| formula | symmetry | measured | functional | remark | enthalpy of formation [eV per atom] |
|---|---|---|---|---|---|
| V2Al | I4/mmm | - | MACE-MPA-0 (machine-learned potential) | - | -0.20 |
| Mg2Cd4SeTe5 | P3m1 | - | PET-OMat-S (machine-learned potential) | - | -0.63 |
| Rb2Na2ThO4 | C2/m | - | r2SCAN+D4 | - | -2.31 |
| CsPt2Se3 | R-3m | - | LDA | - | -0.65 |
| ScGa3Se2Te4 | R3m | - | rVV10 | - | -0.47 |
| SnTe3 | P4/mmm | - | SCAN | - | -0.07 |
| TaNb2W3 | Amm2 | - | LDA | doubtful: it includes the strain energy of another functional's geometry | -0.06 |
| ordered Mg0.5Zn0.5Zr | P4/mmm | - | PBEsol | - | -0.07 |
| RbK4AuP2 | R-3m | - | WC | doubtful: it includes the strain energy of another functional's geometry | -0.36 |
| B3Al3P2Sb4 | P3m1 | - | r2SCAN | - | 0.24 |
| Ta3V2CN4 | P3m1 | - | SevenNet-l3i5 (machine-learned potential) | - | -0.82 |
| CoAuAg2 | R3m | - | HSE06 | - | 0.02 |
| Rh2ZnGe | Fm-3m | - | RPA@r2SCAN | - | -0.53 |
| Hf3TiCN3 | Immm | - | r2SCAN | - | -1.73 |
| ordered Sn0.5Ge0.25Si0.25 | Cm | - | rSCAN | doubtful: it includes the strain energy of another functional's geometry | 0.34 |
| Zr2PtPdSi2 | Pmn2_1 | - | PBEsol | - | -1.17 |
| Lu2Si2O7 | C2/m | - | WC | - | -3.34 |
| Zn6STe5 | C222 | - | r2SCAN+rVV10 | - | -0.59 |
| SrLaZnIn | F-43m | - | PBEsol | - | -0.33 |
| AgAu2Cu2 | C2/m | - | r2SCAN+SOC | - | -0.02 |
| CaAuZn2 | R3m | - | mBEEF | - | -0.49 |
| HfSnO4 | Pmmm | - | r2SCAN | - | -2.81 |
| Ag2In2SnSb | P-4m2 | - | PBEsol | - | 0.00 |
| LiVCoAl | F-43m | - | PBEsol | - | -0.28 |
| ordered CaMg0.5Zn1.5 | R-3m | - | r2SCAN+D3(BJ)-ATM | - | -0.23 |
| BaAg2SnS2Se2 | C2 | - | HSE06 | - | -0.88 |
| WCu5 | P-62m | - | PBEsol | - | 0.25 |
| AlSn3C3N | Pm | - | SevenNet-0 (machine-learned potential) | - | 0.39 |
| AlB2-type HfB2 | P6/mmm | formation enthalpy -336.6 kJ/mol (hexagonal, 298 K) | WC | - | -1.06 |
| CaInP | P3m1 | - | PBEsol+D3 | doubtful: it includes the strain energy of another functional's geometry | -0.71 |
| Mg4GaSn | P4/mmm | - | PET-MAD-S 1.6 (machine-learned potential) | - | -0.18 |
| PbSnSSe | Cm | - | r2SCAN | - | -0.56 |